Calculated properties

Within r²SCAN+rVV10, I4/mcm CuAl2(110) on I-42d CdGeAs2(110) is found to have a minimum interfacial distance of 2.42 angstrom and an interface dipole (ID) of 0.11 eV. Within r²SCAN+rVV10, the LaPt2(111)/MgPdF6(01-12) interface is found to have a minimum interfacial distance of 2.14 angstrom. Within r²SCAN+rVV10, the Ti2AlC(0001)/Cu2CdGeSe4(103) interface is found to have a minimum interfacial distance of 2.48 angstrom and an interface dipole (ID) of -0.38 eV. Within r²SCAN+rVV10, the body-centered cubic W(110)/ZnSnSb2(110) interface is found to have a minimum interfacial distance of 2.63 angstrom and an interface dipole (ID) of 0.61 eV. Within r²SCAN+rVV10, Fm-3m TbTe(100) on Pnma MgB4(100) is found to have a minimum interfacial distance of 2.59 angstrom. Within r²SCAN+rVV10, Pnma ScAlO3(100) on P41212 SiO2(100) is found to have a minimum interfacial distance of 1.61 angstrom. the LaGaO3(110)/trigonal GeO2(10-10) interface was studied in r²SCAN+rVV10, where its minimum interfacial distance equals 1.72 angstrom. Fm-3m Co(100) on Pa-3 FeS2(100) was studied in r²SCAN+rVV10, where its minimum interfacial distance equals 2.20 angstrom and its interface dipole (ID) equals 0.01 eV.